DFT results

When ScHf2Rh3 (P4/mmm) is calculated with HISS (remark: without LO-TO splitting), the top zone-centre optical mode is 257 cm⁻¹.